Computed values

formula; space group; system; theory; calculated VBM–CBM gap [eV]; experimental value
tetragonal Au3SnSb2; I4/mmm; -; r²SCAN; 0.00; -
orthorhombic CaZr2SeO8; Cmmm; lattice parameters set to CaZr2TeO8 values; LAK; 1.64; -
tetragonal Ta8AlGaGe2; P422; +2.4% (001) biaxial strain, out-of-plane dimension fixed; GGA-PBEsol; 0.00; -
rhombohedral Sn3Ge3Pb2; R3m; -; rev-vdW-DF2; 0.00; -
trigonal TiSTe; P-3m1; -; HSEsol; 0.00; -
orthorhombic ZnTa2O6; Imm2; -; HSE; 4.48; ZnTa2O6 (Pbcn): band gap 4.36 eV
tetragonal SnS2; I-42d; -; r²SCAN; 2.34; SnS2 (CdI2 type, P-3m1): band gap 2.22 eV (single crystal, 300 K, indirect, allowed transitions, optical absorption)
orthorhombic LiSb3O4Cl2; Amm2; +1% (100) biaxial strain; GGA-PBEsol; 1.95; -
orthorhombic Rb3K3Hg3Te2Se; Imm2; P = 4 GPa; M08-HX; 4.56; -
beta-SiC; -; -0.5% (111) biaxial strain; MGGAC; 2.08; unstrained SiC (3C, F-43m): band gap 2.36 eV (approximate)
chalcopyrite-type BeSiP2; -; -; Hartree-Fock; 7.48; -
ZrNbN2; P-6; -; optB86b-vdW; 0.00; -
3R-MoS2; R3m; -; RS-DDH; 1.45; -
tetragonal W2IrNi; P4/mmm; lattice parameters set to W2IrRh values; r²SCAN; 0.00; -
monoclinic RhGaBr6; C2; -; LC-ωPBE; 8.22; -
β-GaS; -; -; DSH; 2.95; band gap 2.5 eV
orthorhombic Ta2WVS8; Pmm2; -; HISS; 0.00; -
trigonal V2SnPtS8; P3m1; -; r2SCAN0; 0.98; -
cubic TiAgCuSn; F-43m; lattice parameters set to TiRhCuSn values; HSE; 0.00; -
trigonal Ga2B4As3N3; P3m1; -; HSE; 0.00; -
tetragonal TiAu4; I4/m; -; HSE; 0.00; -
Li3Tl; Fm-3m; +1% biaxial strain in the (111) plane; HISS; 0.00; -
Al3P2As; Imm2; at 2 GPa; DD-r2SCANH; 2.32; -
Mn2Sn; I4/mmm; -; PBEsol+DMFT; 0.00; -